First-principles data

crystal & symmetry & system & functional & remark & ²⁹Si isotropic hf coupling (A_xx + A_yy + A_zz)/3 [MHz] & ²⁹Si anisotropic HFCC A_aniso (A∥ = A_iso + 2A_aniso) [MHz] \\
\hline
4H-SiC & P63mc & interstitial Pt, 4H polytype, charge +1, spin 1/2, about C1 symmetry, nucleus: Si with 3 C at 1.79 to 2.03 Å and 1 Pt at 2.14 Å, 2.95 Å from the atom with the most spin & PBEsol on HSE06 geometries & the isotropic part lacks core polarization & -46.4 & -2.84 \\
silicon (Si) & - & Ga(Si)-Se(Si) complex, charge 0, spin 1/2, about C3v symmetry, nucleus: Si with 4 Si at 2.36 Å, 5.84 Å from the atom with the most spin, mean of 3 alike & HSE & probably depends on the cell's size; the isotropic part lacks core polarization & -17.0 & -0.27 \\